## Ba2Cu2CoO2S2 (I4/mmm)
r2SCAN results
theoretical density: 5.95 g/cm³
formation energy with respect to competing phases: 90 meV per atom
cohesive energy E$_c$: 4.67 eV/atom

## BaLaAlO$_4$ (I4mm, #107), compare: structure
PBE results
equilibrium volume V$_0$ (GGA-PBE): 13.82 Å³ per atom
formation energy (DFT-PBE): -3.027 eV/atom

## NO$_3$I (P2$_1$2$_1$2$_1$, #19)
r²SCAN+rVV10 results
theoretical density: 3.42 g/cm³
formation energy with respect to competing phases: 127 meV per atom
cohesive energy E$_c$: 3.08 eV/atom

## KNa$_2$LiBe$_2$F$_8$ (P$\bar{3}$, #147)
r2SCAN results
theoretical density: 2.79 g/cm³
cohesive energy E$_c$: 4.67 eV/atom